DFT results

With r2SCAN, we obtain for CsCuZrSe3 in Cmcm a formation energy of -1.34 eV/atom.
Calculations on Ba2Cu4Zr3S10 in C2/m with r2SCAN, on the structure from r2SCAN+rVV10 yield an electronic permittivity in r2SCAN of 7.76.